First-principles data

compound  space group  system  functional  frequency below which phonons contribute 50% of κ_L [cm^-1]  frequency below which phonons contribute 90% of κ_L [cm^-1]
TiCoRuAl  F-43m, No. 216  absolute temperature 300 K  r²SCAN  139  255
orthorhombic Ni2Si  -  absolute temperature 300 K  r²SCAN  83  193